First-principles data

zincblende GaAs, As-site O adjacent to As-site S (O_As–S_As), charge +1, spin 1/2, about Cs symmetry, nucleus: Ga with 2 As at 2.48 Å and 1 S at 2.50 Å, with the most spin by HSE06 (remark: this charge is never the stable one; the isotropic part lacks core polarization) -> ⁶⁹Ga A-tensor eigenvalue of least magnitude 2526 MHz, middle principal value of A(⁶⁹Ga) by magnitude 2526 MHz, gallium-69 hyperfine parameter along the principal axis of strongest coupling 2753 MHz
GaN(0001)–HfO2 interface structure, O atom (bonded to 2 Hf at 1.90 to 1.94 Å with an angle of 142°; 0.8 Å from the defect's centre; 2.4 Å into the amorphous HfO2 from the interface at the Ga face (0001) of GaN) at an O vacancy (charge 0; 2.5 Å into the amorphous HfO2 from the interface at the Ga face (0001) of GaN) in a stack by HSE06 ΔSCF (remark: atoms' shifts narrowly missed their lab check; one small model of the interface; atoms move off their sites) -> O 1s core-electron binding energy shift (ΔCEBE), zeroed at the interior average of the amorphous HfO2 film without the defect -0.90 eV